DFT results

- orthorhombic Mg3B5C (space group Amm2), spin-orbit: if heavy: DFT-r2SCAN electrical resistivity due to phonon scattering at room temperature in the direction of highest conductivity (r²SCAN plus any spin-orbit coupling correction) 4.45 μΩ cm, ρ_max/ρ_min over directions (r2SCAN, SOC-corrected where applicable) 1.37, ρph(77 K) from Ziman's formula (r2SCAN, with any SOC correction) 0.09 μΩ cm, temperature coefficient of the phonon-limited resistivity at room temperature (r2SCAN, with any spin-orbit correction) 0.660 % per K, Drude relaxation time at room temperature (r2SCAN, with any spin-orbit correction) 27.7 fs, ħω_p (r2SCAN, incl. any SOC correction) 5.87 eV
- chalcopyrite-type ZnSiP2, carriers: holes, per-atom: 0.1: DFT-r2SCAN r2SCAN superconducting transition temperature at a doping of 0.1 holes per atom 1.7 K, r2SCAN superconducting transition temperature from anisotropic theory with 0.1 holes per atom 1.8 K, EPC constant λ at a p-type doping level of 0.1 holes/atom (r2SCAN) 0.45, logarithmic average phonon frequency ω_log at 0.1 holes per atom in r2SCAN 22.2 meV
- M-YTaO4 (space group C2/c): DFT-r2SCAN clamped-ion dielectric permittivity ε(∞) 4.29, lowest optical phonon frequency ω_opt(Γ) 115 cm⁻¹, top of the phonon spectrum at Γ with the LO–TO correction applied 834 cm⁻¹, lowest polar phonon frequency 159 cm⁻¹, Δn(0) 1.77
- tetragonal In2GeSe(110) surface (space group I-42d): r2SCAN+rVV10 ionisation energy 4.98 eV